Computed values

- GeMo2Rh12Sn [#139]: r2SCAN crystallographic density Dx 11.74 g cm⁻³, ⟨dNN⟩ 2.685 angstrom, length of lattice vector a 5.447 angstrom, cell length c 15.43 angstrom, mean nearest-neighbour (NN) distance of tin for a coordination number of 12 2.767 angstrom, mean nearest-neighbour (NN) distance of germanium for a coordination number of 12 2.746 angstrom